First-principles data

Crystal  Functional  Remark  Result
Pb0.5Ca0.5HfO3/PbSnO3 heterojunction, pseudomorphic on Pb0.5Ca0.5HfO3(001)  a dielectric-dependent hybrid + spin-orbit coupling  this method failed a lab check: barrier for electrons  electron barrier from the first layer into the second -1.819 eV
GaAs/Al0.1875Ga0.8125As0.5P0.5 on GaAs(001)  HSE06 + spin-orbit coupling  -  electron barrier from the first layer into the second 0.237 eV; hole barrier from the first layer into the second 0.257 eV; calculated first layer's gap 1.304 eV; calculated second layer's gap 1.798 eV
Zn0.5625Hg0.4375Se/MgSe0.8125S0.1875 heterojunction, pseudomorphic on InP(110)  HSE06 + spin-orbit coupling  -  electron barrier from the first layer into the second 1.455 eV; hole barrier from the first layer into the second 1.165 eV; calculated first layer's gap 0.981 eV; calculated second layer's gap 3.602 eV
Ga0.3125Al0.6875As/Ge heterojunction, pseudomorphic on Ge(110)  HSE06 + spin-orbit coupling  this method failed a lab check: barrier for electrons  electron barrier from the first layer into the second -0.189 eV